Computed values

Calculations on monoclinic Al1 Ga3 I4 S4 (Cm) with rVV10 yield a bulk modulus B of 21 GPa.
Calculations on a (11-20) film of Mg2YAs2 (about 11 Å thick (on the ordered crystal's own axes), with In for the outermost Mg) with BLYP yield a work function of 3.21 eV.
Calculations on orthorhombic Ir1 Pt1 Ru4 W2 (Amm2) with r²SCAN yield a formation enthalpy of -0.25 eV/atom.
With HSE06, we obtain for Al substituting for In in HfRuRhIn (F-43m) (1 in 8) a DOS near E_F (about ±0.4 eV) of 0.106 states/eV per atom.
With LDA, we obtain for Ir8In (I4/mmm) a DOS near E_F (about ±0.4 eV) of 1.154 states/eV per atom.
Calculations on tetragonal Mo2 Nd1 O8 Tl1 (P4/nnc) with PBEsol yield a maximum local spin moment of 2.887 μ_B.
Calculations on a neutral V(Sc) center in tetragonal Sc2 Sn1 Zn2 (P4/mbm) (relative to the pure elements, supercell of 30 atoms) with r²SCAN yield a formation energy E_f of 3.06 eV.
Calculations on an In(Sn) center (site 2 of 3) in trigonal Ge1 S3 Se5 Sn3 (P3m1) (sublattice concentration 1/12) with PBEsol (remark: doubtful: it includes the strain energy of another functional's geometry) yield a substitution energy of 0.30 eV.